LiMg₂GaS₄ (lithium magnesium gallium sulfide) [#121] / SevenNet-0 (machine-learned potential) / shear modulus (Hill average): 20.40 GPa / Young's modulus (Hill average): 53.36 GPa / elastic constant C11: 62.47 GPa / elastic constant C12: 35.21 GPa / elastic constant C13: 39.50 GPa / elastic constant C33: 64.17 GPa
SnPb3S8 [R-3] / GGA-PBEsol / shear modulus (Hill average): 7.70 GPa / Young's modulus (Hill average): 21.87 GPa / highest zone-centre vibration of the computed cell: 479.2 cm⁻¹ / Poisson's ratio (Hill average): 0.419 / longitudinal speed of sound in a polycrystal: 3.260 km/s / transverse speed of sound in a polycrystal: 1.214 km/s
CuAuIn [Imma] / PET-OMat-S (machine-learned potential) / shear modulus (Hill average): 27.51 GPa / Young's modulus (Hill average): 74.10 GPa / Poisson's ratio (Hill average): 0.347 / longitudinal speed of sound in a polycrystal: 3.334 km/s / transverse speed of sound in a polycrystal: 1.615 km/s / elastic Debye temperature: 200.1 K
Mg₄AlNbO₈ (magnesium aluminum niobium oxide) [#216] / PET-MAD-S 1.6 (machine-learned potential) / shear modulus (Hill average): 84.03 GPa / Young's modulus (Hill average): 214.0 GPa / elastic constant C11: 244.8 GPa / elastic constant C12: 113.5 GPa / elastic constant C44: 99.11 GPa / Poisson's ratio (Hill average): 0.273